{"formula": "K2NpHfO6", "sg": "Fm-3m, no. 225", "xc": "DFT-r2SCAN", "absolute local spin moment on Np including SOC [μ_B]": 0.94}
{"formula": "ZrVTe4", "sg": "C2/m", "xc": "r²SCAN+rVV10", "electronic density of states at the Fermi level N(EF) [per eV per atom]": 0.41}